Calculated properties

[hybrid DFT (HSE06)] rutile germanium dioxide, Ga substitutional on Ge paired with a N substitutional on O (remark: Ga_Ge–N_O(+4) may not be converged; Ga_Ge–N_O(+3) has rearranged away from the named sites): (+4/+3) level relative to the valence band maximum = 0.79 eV, (+4/+3) level's depth below the conduction band minimum = 2.95 eV
[hybrid DFT (HSE06)] hexagonal Ca3SbBO3 [P63/mmc, #194], C substitutional on Sb: (+2/+1) level relative to the valence band maximum = 0.09 eV, (+2/+1) level's depth below the conduction band minimum = 2.80 eV, (+1/0) level relative to the valence band maximum = 0.90 eV, donor ionization energy (+1/0) = 2.00 eV, acceptor ionization energy (0/-1) = 1.43 eV, (0/-1) level's depth below the conduction band minimum = 1.47 eV
[r2SCAN with HSE06 band edges] orthorhombic bismuth tantalate [Pnna, #52], Ti substitutional on Ta (remark: further charges may be stable): (+2/-1) level relative to the valence band maximum = 1.02 eV, (+2/-1) level's depth below the conduction band minimum = 3.43 eV
[DD-RSH-CAM] Cu2ZnSnS4 [I-4], Cu vacancy, site 2c at 0 0.5 0.25: acceptor ionization energy (0/-1) = 0.06 eV, (0/-1) level's depth below the conduction band minimum = 1.68 eV
[hybrid DFT (HSE06)] triclinic PbC12N4H10Br2 [P-1, #2], S substitutional on N, Wyckoff position 2i (0.49, 0.56, 0.47) (remark: further charges may be stable): (+1/0) level relative to the valence band maximum = 0.71 eV, donor ionization energy (+1/0) = 1.79 eV
[r2SCAN with HSE06 band edges] monoclinic Cu2HgSiTe2S2 [C2, #5], P substitutional on Si (remark: further charges may be stable): (+1/-1) level relative to the valence band maximum = 0.95 eV, (+1/-1) level's depth below the conduction band minimum = 0.06 eV
[hybrid DFT (HSE06)] chernovite-(Y) (yttrium arsenate), vacant As site (remark: further charges may be stable): (+2/+1) level relative to the valence band maximum = 1.54 eV, (+2/+1) level's depth below the conduction band minimum = 4.57 eV, (+1/-1) level relative to the valence band maximum = 3.32 eV, (+1/-1) level's depth below the conduction band minimum = 2.79 eV, (-1/-3) level relative to the valence band maximum = 4.11 eV, (-1/-3) level's depth below the conduction band minimum = 2.00 eV
[hybrid DFT (HSE06)] wurtzite AlN [P63mc], interstitial Al: (+3/+1) level relative to the valence band maximum = 3.67 eV, (+3/+1) level's depth below the conduction band minimum = 1.93 eV
[r2SCAN+rVV10 with HSE06 band edges] tetragonal Ba4In2Te2Se5 [P4/mbm, #127], vacant In site: (+3/+1) level relative to the valence band maximum = 0.12 eV, (+3/+1) level's depth below the conduction band minimum = 2.54 eV, (+1/-1) level relative to the valence band maximum = 0.83 eV, (+1/-1) level's depth below the conduction band minimum = 1.83 eV, (-2/-3) level relative to the valence band maximum = 1.54 eV, (-2/-3) level's depth below the conduction band minimum = 1.12 eV
[hybrid DFT (HSE06)] triclinic ordered Hf0.25Zr0.75O2 [P1, #1], Nb substitutional on Hf: (+1/0) level relative to the valence band maximum = 3.69 eV, donor ionization energy (+1/0) = 1.87 eV, acceptor ionization energy (0/-1) = 4.24 eV, (0/-1) level's depth below the conduction band minimum = 1.32 eV
[hybrid DFT (HSE06)] orthorhombic yttrium molybdate [Pba2, #32], antisite Mo on the Y sublattice, 4c position, (x, y, z) = (0.19, 0.5, 0.47): (+3/+2) level relative to the valence band maximum = 1.01 eV, (+3/+2) level's depth below the conduction band minimum = 4.02 eV, (+2/+1) level relative to the valence band maximum = 1.83 eV, (+2/+1) level's depth below the conduction band minimum = 3.20 eV, (+1/0) level relative to the valence band maximum = 3.30 eV, donor ionization energy (+1/0) = 1.73 eV
[r2SCAN with HSE06 band edges] trigonal Ba3P6O6N8 [P-3, #147], C substitutional on O (remark: further charges may be stable): (+4/+3) level relative to the valence band maximum = 0.06 eV, (+4/+3) level's depth below the conduction band minimum = 5.96 eV, (+3/+2) level relative to the valence band maximum = 0.24 eV, (+3/+2) level's depth below the conduction band minimum = 5.79 eV, (+2/+1) level relative to the valence band maximum = 0.76 eV, (+2/+1) level's depth below the conduction band minimum = 5.26 eV